First-principles data

[r2SCAN] a-InGaZnO₄ (low density, 5.53 g/cc), O atom (bonded to 3 In; to 4 In without the defect; 3.84 Å from the defect) at interstitial H (charge -1; as H on metal; nearest metals In at 1.7 Å, Ga at 2.9 Å, In at 2.9 Å, Ga at 3.4 Å and Ga at 3.5 Å) (remark: such values missed their lab check; a learned potential made the glass; usually not the lowest form at this charge; includes a lasting rearrangement of the glass): ¹⁷O C_Q = 4.28 MHz, EFG asymmetry parameter η = 0.11